silicon pyrophosphate [P63/m]
functional: PBE+D3(BJ)
theoretical direct gap Eg,dir: 6.102 eV

ZrTe2O8, sheet
functional: revPBE
ionization potential: 8.87 eV